Simulation summary

According to optB88-vdW//r2SCAN+rVV10, the reaction O-H* + MoO2Cl2 → O-MoO2Cl* + HCl at a full inhibitor layer of hexamethyldisilazane (bound by SiMe3(NHSiMe3) + H* → SiC3H9* + SiC3H11N; 2.8 per nm²), less one molecule per cell, on amorphous SiO2 with 4.1 OH per nm² (1.45 nm² cell) (remark: not checked against measurements; one patch of a glass that a learned potential made; the slab has a lower form) has a transition-state energy (relative to the separated reactants) of 0.14 eV, an activation barrier (from the adsorbed state) of 0.82 eV, a reaction energy (from the separated reactants to the adsorbed products) of -0.40 eV and a reaction energy (from the separated reactants to the separated products) of 0.04 eV.
According to r2SCAN+rVV10, the reaction O-H* + Hf(NMe2)4 → O-Hf(NMe2)3* + HNMe2 (Hf(NMe2)4 = tetrakis(dimethylamido)hafnium) at a full inhibitor layer of trimethoxy(propyl)silane (bound by Si(nPr)(OMe)3 + H* → SiC5H13O2* + CH4O; 2.0 per nm²) on amorphous WO3 with 4.1 OH per nm² (a model of tungsten's native oxide) (1.46 nm² cell) (remark: not checked against measurements; from a constrained structure, not a true saddle; one patch of a glass that a learned potential made) has a transition-state energy (relative to the separated reactants) of 0.38 eV and a shift of the transition-state energy by the inhibitor (inhibited less uninhibited surface, each at its best site) of 1.78 eV.
At the HSE06-D3(BJ)//r2SCAN+rVV10 level, the reaction O-H* + HfCl4 → O-HfCl3* + HCl at a full inhibitor layer of acetic acid (bound by AcOH + OH* → C2H3O2* + H2O; 5.6 per nm²), less one molecule per cell, on Cu2O(100) with 5.6 bridging OH per nm² (a model of copper's native oxide) (1.43 nm² cell) (remark: not checked against measurements; an unconfirmed saddle) shows a transition-state energy (relative to the separated reactants) of -0.35 eV, an activation barrier (from the adsorbed state) of 1.36 eV and a shift of the transition-state energy by the inhibitor (inhibited less uninhibited surface, each at its best site) of 0.57 eV.
At the r2SCAN on r2SCAN+rVV10 geometries level, the reaction Si-O + HF → Si-F + H-O of one molecule with one Si-O bond in Al2SiO5 in the amorphous state (one reaction site chosen for a low transition state: 1.57 Å bond, attacked Si 4-fold coordinated by O, leaving O linked to 1 Si and 1 Al at 121° from the bond) (remark: barely checked against measurements; a learned potential made the glass; other bonds change too; probably about 0.2 eV too low, to judge by coupled cluster on molecules; the search is unsure in glasses with a metal; the attacked bond doesn't fully break) shows a transition-state energy (relative to the free gas and the empty glass) of -0.09 eV and an activation barrier (from the molecule's lowest state beside the bond) of 0.10 eV.
According to optB88-vdW//r2SCAN+rVV10, the reaction [C4H12NSi]* + Ru(tmm)(CO)3 → [C4H12NSi]Ru(tmm)(CO)2* + CO (Ru(tmm)(CO)3 = tricarbonyl(trimethylenemethane)ruthenium) at a full inhibitor layer of bis(dimethylamino)dimethylsilane (bound by SiMe2(NMe2)2 + H* → SiC4H12N* + C2H7N; 2.0 per nm²) on β-Si3N4(0001) with 6.0 × 10¹⁴ cm⁻² OH and 6.0 × 10¹⁴ cm⁻² NH (1.50 nm² supercell) (remark: not checked against measurements; an unconfirmed saddle; the slab has a lower form) has a transition-state energy (relative to the separated reactants) of 1.26 eV and an activation barrier (from the adsorbed state) of 1.83 eV.
According to rev-vdW-DF2//r2SCAN+rVV10, the reaction MoCl5 → MoCl4* + Cl* at a full inhibitor layer of (dimethylamino)trimethylsilane (bound by SiMe3(NMe2) + H* → SiC3H9* + C2H7N; 2.5 per nm²) on amorphous HfO2 with 6.7×10¹⁴ OH/cm² (1.19 nm² supercell) (remark: not checked against measurements; one patch of a glass that a learned potential made) has a transition-state energy (relative to the separated reactants) of 0.65 eV, an activation barrier (from the adsorbed state) of 1.26 eV, a shift of the transition-state energy by the inhibitor (inhibited less uninhibited surface, each at its best site) of 2.81 eV and a reaction energy (from the separated reactants to the adsorbed products) of 0.39 eV.
At the rev-vdW-DF2//r2SCAN+rVV10 level, the reaction Ru(EtCp)2 → Ru(EtCp)* + EtCp* (Ru(EtCp)2 = bis(ethylcyclopentadienyl)ruthenium) at a full inhibitor layer of butanal (bound by butanal → C4H7O* + ½ H2; 5.9 per nm²), less one molecule per cell, on pristine Mo(110) (1.54 nm² supercell) (remark: not checked against measurements; from a constrained structure, not a true saddle; the inhibitors move aside, over an unknown barrier) shows a transition-state energy (relative to the separated reactants) of 6.59 eV, an activation barrier (from the adsorbed state) of 7.20 eV and a shift of the transition-state energy by the inhibitor (inhibited less uninhibited surface, each at its best site) of 8.76 eV.
According to r2SCAN+rVV10, the reaction [C2H5O]* + Mo(NtBu)2(NMe2)2 → NMe2* + [C2H5O]Mo(NtBu)2(NMe2) (Mo(NtBu)2(NMe2)2 = bis(tert-butylimido)bis(dimethylamido)molybdenum) at a full inhibitor layer of ethanol (bound by EtOH → C2H5O* + ½ H2; 6.7 per nm²), less one molecule per cell, on pristine W(110) (1.48 nm² supercell) (remark: not checked against measurements; a higher saddle may lie on the way; an inhibitor lifts off the surface, over an unknown barrier; an unconfirmed saddle; the reference layer relaxed to a lower form) has a transition-state energy (relative to the separated reactants) of 2.32 eV and an activation barrier (from the adsorbed state) of 3.18 eV.
According to optB88-vdW//r2SCAN+rVV10, the reaction Mo(C6H6)2 → C12H11Mo* + H* (by C-H scission) on bare Ru(0001) (1.01 nm² cell) (remark: r2SCAN+rVV10 missed its lab check on barriers; a structure isn't fully relaxed; crowded by its periodic images) has a transition-state energy (relative to the separated reactants) of -2.66 eV.
At the r2SCAN on r2SCAN+rVV10 geometries level, the reaction Si-N + H2 → Si-H + H-N of one molecule with one Si-N bond in Si2N2O in the amorphous state (lowest obtained in a survey of bonds of the same type) (remark: barely checked against measurements; a learned potential made the glass; probably about 0.2 eV too low, to judge by coupled cluster on molecules) shows a transition-state energy (relative to the free gas and the empty glass) of 1.18 eV.
At the r2SCAN+rVV10 level, the reaction HfCp2Me2 → Hf(C5H5)2Me* + Me* (HfCp2Me2 = bis(cyclopentadienyl)dimethylhafnium) on hydroxylated m-ZrO2(-111) with 4.5 × 10¹⁴ bridging OH/cm² (1.33 nm² supercell) (remark: this method missed its lab check on barriers; a lower path may exist) shows a transition-state energy (relative to the separated reactants) of -0.50 eV.
According to r2SCAN on r2SCAN+rVV10 geometries, the reaction Si-C + HCl → Si-Cl + H-C of one molecule with one Si-C bond in amorphous organosilica (SiCOH) with a quarter of its siloxane linkages replaced by Si-CH2-Si (represented by Si32C16O48H32) (lowest obtained in a survey of bonds of the same type) (remark: barely checked against measurements; the glass is a bond-switching model; probably about 0.2 eV too low, to judge by coupled cluster on molecules) has a transition-state energy (relative to the free gas and the empty glass) of 1.32 eV.
According to HSE06-D3(BJ)//r2SCAN+rVV10, the reaction O-[C5H15N2Si]* + MoO2Cl2 → O-MoO2Cl* + [C5H15N2Si]Cl at a full inhibitor layer of tris(dimethylamino)(methyl)silane (bound by SiMe(NMe2)3 + H* → SiC5H15N2* + C2H7N; 1.8 per nm²), less one molecule per cell, on amorphous Al2O3 with 7.2×10¹⁴ OH/cm² (1.11 nm² supercell) (remark: not checked against measurements; an unconfirmed saddle; one patch of a glass that a learned potential made; the slab has a lower form) has a transition-state energy (relative to the separated reactants) of -0.43 eV and an activation barrier (from the adsorbed state) of 1.11 eV.
According to r2SCAN on r2SCAN+rVV10 geometries, the reaction P-O + HF → P-F + H-O of one molecule with one P-O bond in Si32P4O74 supercell representing PSG with Si/P = 8 (local geometry of one site selected for a low transition state: P–O 1.58 Å, P–O–P 132°, 4 O nearest neighbours at the attacked P, 2 P at the leaving O) (remark: barely checked against measurements; the glass is a bond-switching model; other bonds change too; probably about 0.2 eV too low, to judge by coupled cluster on molecules; the highest of 3 saddles; the H passes by way of another atom; a higher saddle may lie on the way) has a transition-state energy (relative to the free gas and the empty glass) of 0.51 eV.
At the optB88-vdW//r2SCAN+rVV10 level, the reaction Hf(NMe2)4 → C8H23HfN4* + H* (by C-H scission; Hf(NMe2)4 = tetrakis(dimethylamido)hafnium) at a full inhibitor layer of butanethiol (bound by BuSH → C4H9S* + ½ H2; 5.4 per nm²), less one molecule per cell, on pristine Pt(111) (1.67 nm² supercell) (remark: not checked against measurements; an unconfirmed saddle) shows a transition-state energy (relative to the separated reactants) of 0.77 eV, an activation barrier (from the adsorbed state) of 1.95 eV and a shift of the transition-state energy by the inhibitor (inhibited less uninhibited surface, each at its best site) of 3.69 eV.
At the RPBE//r2SCAN+rVV10 level, the reaction MoCp2H2 → C10H11Mo* + H* (by C-H scission, with the H going to the surface's N; MoCp2H2 = bis(cyclopentadienyl)dihydridomolybdenum) on bare TiN(100) (1.16 nm² cell) (remark: r2SCAN+rVV10 missed its lab check on barriers; a higher saddle may lie on the way; crowded by its periodic images) shows a transition-state energy (relative to the separated reactants) of 1.74 eV.